r2SCAN gives an O atom (bonded to 3 In and 1 Zn; 3.06 Å from the defect) at an O vacancy (charge +2; the missing O was bonded to 2 In, 1 Ga and 1 Zn; nearest metals In at 2.1 Å, Zn at 2.3 Å, Ga at 2.5 Å, In at 2.7 Å and In at 3.4 Å) in amorphous In-Ga-Zn oxide (In:Ga:Zn = 4:2:3) (remark: not checked against measurements; a learned potential made the glass; without the cell's charged background, about 0.2 eV higher per unit of positive charge; with the core hole its sign may differ) an initial-state O 1s binding-energy shift (relative to its element's mean in the defect-free film) of 0.47 eV and an initial-state O 1s binding-energy shift (relative to the same atom without the defect) of -0.04 eV.

rev-vdW-DF2 gives the reaction MoCp2Cl2* → MoCpCl2* + (Cp)* on Mo(110) precovered with 1.7 (Cp) per nm² (periodic surface cell of 1.75 square nanometres) (remark: this method missed its lab check on clean surfaces' barriers; an adsorbed state may be short-lived; the path may rise further; only an estimate, as no saddle converged) an activation barrier from the adsorbed reactant of 0.49 eV.

HSE06 predicts that an O vacancy near the interface of Al2O3 on In-terminated InP(001) (5.8 Å into the amorphous Al2O3 from interface 1, the upper cation-terminated (001) face of InP against Al2O3, at a site bonded to 3 Al) (remark: one site in one model; this method missed its lab check) has an isotropic Al-27 hyperfine coupling of the atom with the most spin (charge state +1) of 310.3 MHz.

PBEsol + harmonic transition-state theory on rescaled r2SCAN geometries and vibrations gives interstitial sulfur (Sᵢ) diffusion in RuO₂ [P4₂/mnm] (along the axis of minimum mobility, little anisotropy) (remark: not checked against measurements; run without spin, though r2SCAN would give the crystal moments; a lower path may have been missed; most of the impurity would be trapped at vacancies, so a measured diffusivity would be lower) a log10 of the diffusivity in m²/s (100 °C) of -20.7, a log10 of the diffusivity in m²/s (400 °C) of -14.3, a log10 of the diffusivity in m²/s (800 °C) of -11.3, an activation energy of diffusion (Arrhenius slope at 400 °C) of 1.07 eV and a log10 of the diffusion prefactor D0 in m²/s (400 °C) of -6.3.

r2SCAN ΔSCF on r2SCAN+rVV10 geometries predicts that a surface O atom (bonded to 3 In, and to Hf of the adsorbate; 0.2 Å below the adsorbate-free surface's top heavy atom; one of 3 alike) beside reacted HfCl4 (split into Cl3Hf (on In and O) and Cl (on In)) on pristine bixbyite-type In₂O₃(111) (0.56 nm⁻² coverage) (remark: its lab check passed, but had no case like this; other products may be lower) has a core-level O 1s binding energy (from the vacuum level of the adsorbate-free surface, calibrated to one measured line) of 535.34 eV, a core-level O 1s binding-energy shift (relative to the substrate's own line) of 0.40 eV, an initial-state part of the O 1s shift (relative to the substrate's own line) of 0.25 eV and a final-state (screening) part of the O 1s shift (relative to the substrate's own line) of 0.15 eV.

HSE06-D3(BJ)//r2SCAN+rVV10 gives the reaction Ga* + F* + CF3COOH(g) → Ga(CF3COO)* + HF(g) at a top Ga atom (originally bonded to 5 F) on GaF₃(01-12) surface at its five-coordinated site (in-plane supercell area: 2.01 nm2) (remark: not checked against measurements) a reaction energy of the ligand's uptake of -0.98 eV.

RPBE on rescaled r2SCAN geometries predicts that an extra Cl atom in amorphous Ru70Ta30 (mean over cells, without zero-point energy) (remark: not checked against measurements; a most stable site has a host atom moved to another place, and a lower one may have been missed; a learned potential made the glass) has a solution energy at the most stable site (per atom, from Cl2 gas) of 1.34 eV.

TASK gives Zn on Hf's site near the interface of amorphous HfO2 on amorphous InGa3Zn2O8 (0.1 Å into the amorphous InGa3Zn2O8 from interface 1, at a site bonded to 6 O) (remark: one site in one model; a metastable level in HSE06; the glass itself may hold the carrier; includes a wider rearrangement of the stack; involves a charge at which the stack's own anions bond to each other; not converged with the cell's size; the same calculation in HSE06 missed its lab check) a transition level above valence band of amorphous InGa3Zn2O8 (+1/0) of 0.77 eV.

transition-state theory with Eckart tunneling on ωB97M-V//ωB97X-D3(BJ) gives the gas-phase abstraction Ru(acac)3 + CH3 → Ru(CH3C(O)CHC(CH2)O)(acac)2 + CH4 (acac: acetylacetonate) (remark: not checked against measurements) a log10 of the rate constant in cm³ molecule⁻¹ s⁻¹ (100 °C, high-pressure limit) of -18.2, a log10 of the rate constant in cm³ molecule⁻¹ s⁻¹ (200 °C, high-pressure limit) of -17.4, a log10 of the rate constant in cm³ molecule⁻¹ s⁻¹ (300 °C, high-pressure limit) of -16.8 and a log10 of the rate constant in cm³ molecule⁻¹ s⁻¹ (400 °C, high-pressure limit) of -16.3.

TASK gives an O vacancy near the interface of amorphous HfO2 on amorphous In2O3 (0.6 Å into the amorphous In2O3 from interface 1, at a site bonded to 1 Hf + 2 In) (remark: one site in one model; a metastable level in HSE06; the glass itself may hold the carrier; the same calculation in HSE06 missed its lab check) a transition level above valence band of amorphous In2O3 (+1/0) of 1.25 eV.

rev-vdW-DF2 gives the reaction Ru(chd)(CO)2* → Ru(chd)(CO)* + CO* on Al/Ru-terminated RuAl(110) (chd: 1,3-cyclohexadiene) (remark: this method puts whole depositions too far uphill) a reaction energy (each species adsorbed separately) of -0.26 eV.

rev-vdW-DF2 predicts that molybdenum 5-mer on clean hexagonal La₂O₃(0001) (most stable cluster geometry obtained, surface reaction not included) (remark: the same calculation in r2SCAN+rVV10 missed its lab check) has a binding energy per atom against isolated adatoms (positive if bound) of 3.06 eV, an energy per atom relative to the bulk metal of 2.52 eV, a binding energy per atom against free atoms (positive if bound) of 4.24 eV and an energy to split into adsorbed clusters of 3 and 2 atoms of 3.07 eV.

r2SCAN+rVV10 predicts that the removal of one surface atom as GeCl(g) on Ge(111), with one H on each top Ge atom, after replacing 2.4 H per nm² by Cl (1.25 nm² cell) (remark: not checked against measurements; an upper bound) has a removal energy (at the easiest site found, with any ligands taken from the surface) of 5.01 eV.

rev-vdW-DF2 predicts that atomic Al adsorbed on Al-terminated Al3Ti(110) precovered with 5.7 Al(CH3) per nm² (periodic surface cell of 1.4 square nanometres) (remark: the layer rearranges into a lower form than its reference; the search may have missed a lower arrangement of the layer) has a shortest bond from adsorbate Al to surface Al of 2.70 Å.

rev-vdW-DF2 predicts that the reaction Ni(CH2CHCH2)(Cp)* → Ni(cyclo[CCHCHCHCH])(CH2CHCH2)* + H* on Ni/Si-terminated NiSi(111) precovered with 7.8 Ni per nm² (periodic surface cell of 1.16 square nanometres) (remark: this method missed its lab check on clean surfaces' barriers) has an energy of the transition state relative to the gas-phase reactant of -2.93 eV.

PBEsol predicts that the band of the antisymmetric N-H stretch of hydrogen-bonded NH2 bonded to Si (one mode per cell) at the reacting site after the step N-H* + Si(nPr)(OMe)3 → N-Si(nPr)(OMe)2* + MeOH on β-Si₃N₄(0001) with NH₂ and NH coverages of 6.0 and 6.0 nm⁻² (slab model with a cell area of 1.5 nm²) (remark: not checked against measurements; the product may have lower forms) has an infrared intensity (per cell, field normal to the surface) of 19 km/mol.